First-principles data

| formula | space group | case | theory | result |
|---|---|---|---|---|
| NaLuSeS | P2/m | - | GGA-PBEsol | volume 22.6 Å³/atom |
| cubic CaF2 | - | Pd_Ca defect, 1 of 8 replaced | r²SCAN | lattice constant a 5.438 Å; mean distance from the doped site to its 8 nearest neighbours 2.348 Å; change in volume per atom -0.157 % |